Ca3Si2P2N8 (P-4, no. 81); r2SCAN meta-GGA; crystal density: 3.17 g/cm^3; formation energy ΔEcp relative to the most competing phases: 12 meV/atom; cohesive energy: 5.31 eV/atom